Computed values

When hafnium titanium oxide (Hf3Ti3O) (Cm, #8) is calculated with PBE, the density of states within about 0.4 eV of the Fermi level is 0.857 states/eV per atom.

We ran PBE on a substitutional vanadium impurity at the tellurium site in WTeO6 (R-3, #148) (at a (0001) biaxial strain of +1% (ordered structure's axes), site fraction 1/4) (remark: doubtful) and found that its net spin moment of the cell is 0.431 μB and its largest spin moment on one atom is 0.088 μB.